crystal & space group & system & theory & displacement d$_{max}$ of the most displaced host atom [Å] \\
\hline
Sr3VN3 & Cmcm & neutral N interstitial, 28-atom cell & DFT-HSE06 & 0.269 \\
In6 Zr1 & Fm$\bar{3}$m & neutral helium at an interstitial site ($\mathrm{He_{i}}$), periodic cell with 28 atoms & DFT-r2SCAN & 0.026 \\